1. amorphous 2:1:2 indium-gallium-zinc oxide, O atom (bonded to 2 In and 1 Ga; 3.36 Å from the defect) at an O vacancy (charge 0; the missing O was bonded to 1 In, 1 Ga and 1 Zn; nearest metals Ga at 1.6 Å, Zn at 1.6 Å, In at 2.0 Å, In at 3.5 Å and Ga at 3.6 Å): LAK on r²SCAN geometries (remark: such values missed their lab check; a learned potential made the glass) ¹⁷O quadrupole coupling constant (C_Q) 4.91 MHz
2. dissociation of adsorbed C2H2 into 2 adsorbed CH on the Si-terminated TaSi2(10-12) surface: harmonic transition-state theory on RPBE//rev-vdW-DF2 log10 of the forward rate coefficient in s⁻¹ at 200 °C 4.5, log10 of the forward rate coefficient in s⁻¹ at 300 °C 6.0, log10 of the forward rate coefficient in s⁻¹ at 400 °C 7.1, base-10 logarithm of the per-site reverse rate constant in s⁻¹ at 300 °C and unit coverages 2.7, log10 of the reaction probability per incident gas molecule at 300 °C 0.0
3. HF-dosed fluorinated α-Al2O3(0001), 15.3 bridging F/nm² before dosing and 5.8 HF/nm² adsorbed, 1.37 nm² cell: r²SCAN+rVV10 (remark: a rebuilt layer, which a real surface needn't reach; from a provisional projection) mean ICOHP of the intact back bonds to F, O before the modification (lifted surface Al bonded to 2 F of the added atoms) -5.36 eV, mean ICOHP of the intact back bonds to F, O after the modification (lifted surface Al bonded to 2 F of the added atoms) -5.22 eV
4. H at an interstitial site in low-density amorphous InGaZnO4, ρ = 5.24 g cm⁻³, 168-atom sample no. 2, Fermi level at the conduction band minimum, against ½H2: r²SCAN (remark: a learned potential made the glass; the activation energy is too high, to judge by measurements) E_f + Em (lowest formation energy, long-range migration barrier), q = +1 0.17 eV
5. Cu in Fm-3m, free-standing 3.04 nm thick (100) film, 17 atomic layers: PBEsol on rescaled r²SCAN geometries (remark: not checked against measurements) formation energy per atom relative to the parent bulk crystal at 0 K 0.083 eV per atom, excess energy per unit nominal surface area at 0 K 1.78 J m⁻²
6. proton bound to O at the 180° domain wall on (100) in tetragonal PbTiO3, with a and b clamped to SrTiO3, charge +1, defect at (0, 0.5, 0.5) of the non-polar parent's cell, one defect per 65 Å² of wall: LDA on r²SCAN+rVV10 geometries (remark: not checked against measurements; uncorrected for its images' field, which can attract the wall) trapping energy of the defect at the domain wall, positive if attractive 0.172 eV, defect energy offset between the two domains, magnitude 0.030 eV
7. gaseous CuCp(OH2), name: aqua(cyclopentadienyl)copper: B2GP-PLYP-D3(BJ)//ωB97X-D3(BJ) (remark: not checked against measurements) vertical ionisation energy (VIE) 6.99 eV, adiabatic ionization energy (AIE) including structural rearrangement of the cation 6.79 eV, EA_v 0.20 eV, AEA to a weakly bound anionic complex of fragments 0.27 eV, anion vertical detachment energy (anion consists of loosely bound fragments) 1.53 eV
8. aqueous cleavage of the Si-O bond of Si(OSi(OH)3)2(OH)-OSi(OH)3 (a cluster model of SiO2) by water, 3 further explicit waters, in pure water, associative path: ωB97M-V/SMD//B3LYP-D4 (remark: this method missed its lab check; in ωB97M-V/SMD it lies below a neighboring minimum, so is no barrier from that side) Gibbs free energy of the first transition state (Si-O bond formation and H transfer) relative to the separated reactants at 25 °C 68.5 kJ/mol
9. B19 Mg0.5Cd0.5, r2SCAN structure, axes b < a < c: r²SCAN ballistic conductance per unit area across the (111) plane 0.605 ×10¹⁵ S/m²
10. O2 (one molecule) on hexagonal bilayer SiO2 (free-standing, no defects), at the transition state for passing through: r²SCAN+rVV10 (remark: within the noise) imaginary wavenumber along the reaction path (frozen sheet) 79 cm-1
11. a 2-atom Bi cluster on monolayer MoS2, lowest form found, unreacted with the surface: r²SCAN+rVV10 (remark: this method missed its lab check) energy gain per atom on clustering of isolated adatoms (positive if clustering is favorable) 1.01 eV, reaction energy for cluster(N) → cluster(N−1) + isolated adatom, all adsorbed 2.02 eV, binding energy per atom relative to free atoms (positive = bound) 1.33 eV
12. isolated neutral Si–Cd diatomic system, lowest electronic state found, head-on collision, by centre-of-mass energy: scalar-relativistic PBE0 (remark: not checked against measurements) classical turning point at 1000 eV 0.539 Å, classical turning point at 3000 eV 0.3665 Å
13. polar orthorhombic (space group No. 29) HfO2 with Y on 6.25% of cation sites, compensating V_O on 1.56% and uncompensated V_O on 3.12% of O sites, stress-free, one quasi-random Hf30Y2O61 cell: r²SCAN+rVV10 (remark: an electronic state is unsure) cell volume normalised by the number of cation sites 33.34 Å^3, average anion off-centring along the polar direction, relative to the fluorite sites 0.284 Å
14. CH2OH* dissociation to HCHO* + H* on the TiN(100) surface exposing both N and Ti: optB88-vdW//rev-vdW-DF2 (remark: the same calculation in rev-vdW-DF2 missed its lab check) activation energy from the adsorbed reactant 0.69 eV
15. hydrogenated amorphous SiCN with 21 atomic percent hydrogen (simulated as Si46N32C26H28), reaction Si-H + HF → Si-F + H2 of one molecule with one Si-H bond, at one 1.49 Å bond picked as typical, with the attacked Si bonded to H at 1.49, N at 1.80, C at 1.88 and C at 1.96 Å, and the leaving H to 1 Si: PBE0-D3(BJ) on r²SCAN+rVV10 geometries (remark: the same calculation in r2SCAN+rVV10 missed its lab check on reaction energies; the glass is a bond-switching model; this glass's gap and easiest reactions may be those of defects) overall reaction energy from the separated molecule and glass to the reacted glass and gaseous by-product (negative if exothermic) -1.32 eV
16. unsupported (110) nanosheet comprising 6 cationic layers of t-ZrO2 (P42/nmc), indexed on a 3.6 × 3.6 × 5.2 Å cell, with 1 HF taken up on each face per 26 Å² cell: r²SCAN+rVV10 (remark: not checked against measurements; it may have no barrier to the lower form; only metastable) mean surface M–(μ_2-OH) distance 2.22 Å, average q_Bader of surface OH bound to 2 cations -0.69 e
17. amorphous 1:1:4 indium-gallium-zinc oxide, Zn atom (neighbours O at 1.91, 1.98 and 2.01 Å; nearest metal Zn at 2.84 Å; 1.88 Å from the defect) at an O vacancy (charge +1; the missing O was bonded to 1 Ga and 2 Zn; nearest metals Ga at 1.7 Å, Zn at 1.9 Å, Zn at 2.8 Å, Ga at 3.3 Å and Zn at 3.4 Å): HSE06 on r²SCAN geometries (remark: a learned potential made the glass; this form is never the stable one in HSE06) s-projected atomic spin population (PAW sphere) 0.037 electrons, α minus β p-electron population in the atom's PAW sphere 0.044 electrons, l = 2 spin population in the atom's PAW augmentation sphere 0.005 electrons
18. shorted MFM capacitor with a Pca21 HfO2(001) ferroelectric layer and LaNiO3(001) electrodes (NiO2 termination), 8 cation planes thick, cubic perovskite LaNiO3 strained to fit the film, abrupt single-domain model, polarization counted from cubic fluorite: spin-polarized r²SCAN+rVV10 on geometries relaxed without spin (remark: the same calculation in r2SCAN+rVV10 missed its lab check; the electrode is strained by up to 6.6%; an electrode reconstructed; a band edge is near the Fermi level in r2SCAN+rVV10, so carriers may spill into the film; includes any change in the interface's bonding) switching-induced shift of the electron injection barrier (P away from minus toward the electrode) 0.30 eV
19. Si–N bond cleavage by F⁻ in the silicon nitride cluster model Si(NHSiH3)(NH2)2-NHSiH3 in aqueous solution, 3 further explicit waters, etchant at 1 mol/L, associative path: LC-ωPBE-D3(BJ)/SMD//B3LYP-D4 (remark: this method missed its lab check) reactant-complex free energy at 25 °C, referenced to the free reactants 25.9 kJ/mol, G_rel of the 1st TS (forming Si–F bond, 25 °C, zero at separated reactants) 59.6 kJ/mol, relative Gibbs energy of intermediate 1 (adduct, 25 °C, separated reactants = 0) 51.1 kJ/mol, second-intermediate free energy referenced to the free reactants (adduct, 25 °C) 76.4 kJ/mol, Gibbs energy ΔG of the Si–N bond-breaking transition state TS3 at 25 °C referenced to infinitely separated reactants 88.0 kJ/mol, relative Gibbs energy of the post-reaction complex (25 °C, separated reactants as zero) 24.3 kJ/mol
20. isolated neutral Cs–Pt diatomic system, lowest electronic state found, head-on collision, by centre-of-mass energy: scalar-relativistic LDA (remark: not checked against measurements; lacks spin-orbit coupling, which matters here) classical turning point at 1 eV 1.901 Å, classical turning point at 3 eV 1.839 Å, classical turning point at 10 eV 1.700 Å, classical turning point at 30 eV 1.511 Å, classical turning point at 100 eV 1.262 Å
21. dissociative ionization of gaseous SiFClI2 into SiFClI + I⁺ + 2 e⁻ by electron impact: r²SCAN-D4//ωB97X-D3(BJ) (remark: not checked against measurements) thermochemical onset at 0 K 13.36 eV
22. third intermediate in the aqueous cleavage of the Si-N bond of Si(NH2)3-NHSiH3 (a cluster model of silicon nitride) by water (helped by ethylenediamine), 3 further explicit waters, etchant at 1 mol/L, associative path; at this point: adduct: B3LYP-D4/C-PCM Si–N distance to the leaving group 1.746 Å, Si–O distance to the incoming group 1.722 Å, angle between the newly bound group and the leaving group at the reaction center 93 deg
23. alpha-Ta2C in P-3m1: RPBE + Boltzmann transport with electron-phonon scattering (remark: the same calculation in r2SCAN missed its lab check) electrical resistivity due to phonon scattering at 295 K, current along a 16.4 μΩ-cm, c-axis phonon-limited resistivity at 295 K 13.0 μΩ-cm, phonon-limited electrical resistivity at 295 K from the direction-averaged conductivity 15.1 μΩ-cm, electron mean free path λ at 295 K, from the ρλ product and the phonon-limited resistivity 15.3 nm
24. the aqueous cleavage of the Mo-O bond of MoO2(OH)-OMoO2OH (a cluster model of MoO3) by HF2⁻, 3 further explicit waters, etchant at 1 mol/L, a path on which the metal first binds the new group: ωB97M-V/C-PCM//B3LYP-D4 (remark: this method missed its lab check; the change with temperature is unreliable; rough, as its top isn't a saddle; the metal has fewer neighbors than in many solids, so may react far more easily than its film; the metal may hold too few waters; ωB97M-V's barriers on metals are below measured ones; forms with a further bridge, which can be much lower, were left out) log10 of the Eyring rate constant per bond (s⁻¹) at 80 °C and 1 M etchant 4.3
25. Si–H oxidation reaction between Si(OH)3-H and CH3C(O)OOH in water, 3 further explicit waters, etchant at 1 mol/L, multistep oxidation: PBE0-D3(BJ)/SMD//B3LYP-D4 (remark: this method missed its lab check) Gibbs energy of activation at 25 °C taken as the largest increase from the reactants or any preceding minimum 82.3 kJ/mol, log10 of the Eyring rate constant per bond (s⁻¹) at 25 °C and 1 M etchant -1.6
26. CaSi in Cmcm, Si vacancy: r²SCAN + dilute-defect thermodynamics (remark: not checked against measurements) low-temperature effective formation energy at exact stoichiometry 1.42 eV
27. asymmetric Σ3 [1-10] tilt grain boundary with (11-1)/(-1-15) boundary planes in fcc Al: r²SCAN minimum Al–Al separation 2.70 Å
28. gaseous acetic acid (AcOH), C atom (bonded to 2 O and C), isolated molecule: PBEsol ΔSCF on r²SCAN+rVV10 geometries C 1s BE (vs. E_vac, one-point calibration to experiment) 295.17 eV, ΔEB(C 1s) relative to C bound to 4 H in CH4(g) 4.33 eV
29. one H2O molecule on free-standing graphene with a six-atom hole (one ring) whose 6 rim atoms each carry one H: RPBE-D3(0) on r²SCAN+rVV10 geometries (remark: r2SCAN+rVV10 missed its lab check on the few such cases measured; partly strain, at r2SCAN+rVV10's lattice constant) permeation transition-state energy relative to the gas phase 0.91 eV, permeation barrier height E(TS) − E(physisorbed) 1.20 eV
30. aqueous [Hf(OH)2(H2O)6]²⁺ ion, dodecahedral, singlet: B3LYP-D4/C-PCM with no outer waters max. harmonic vib. freq. 3829 cm-1
31. gas-phase dissociative electron attachment e⁻ + HMe-amd → CH3NHC(CH3)NCH2⁻ + H, parent molecule: N,N'-dimethylacetamidine: B2GP-PLYP-D3(BJ)//ωB97X-D3(BJ) (remark: not checked against measurements) thermochemical onset at 0 K 3.52 eV
32. gas-phase reaction ZnMe(OMe) → ZnHMe + HCHO: PBE0-D3(BJ) magnitude of the imaginary vibrational frequency at the first-order saddle point 396 cm-1, transition-state C-H bond length (bond being broken) 1.739 Å, transition-state Zn-O bond length (bond being broken) 2.127 Å, d(Zn-H) of the forming bond in the transition state 1.622 Å